Simulation summary

Cs3Rb3Cl3IBr2 (100) (Cmm2, no. 35), 8.7 Å film / r²SCAN (remark: doubtful: it includes the strain energy of another functional's geometry) / specific surface energy 0.2 J m-2
MgCuSn (110) (F-43m, no. 216), 4.4 Å film / DFT-LDA (remark: doubtful: it includes the strain energy of another functional's geometry) / specific surface energy 1.0 J m-2